DFT results

antifluorite K2PtCl6, strontium dopant on a potassium site (Sr_K) by r²SCAN+rVV10 with HSE06 band edges (remark: further charges may be stable) => zero phonon line (hole capture at charge 0) 2.15 eV, relaxation energy (hole capture at charge 0) 0.96 eV, mean phonon energy (hole capture at charge 0) 26 meV, lower bound on the Huang Rhys factor (hole capture at charge 0) 36.8, classical barrier to nonradiative capture (hole capture at charge 0) 0.37 eV, emission peak if radiative (hole capture at charge 0) 1.19 eV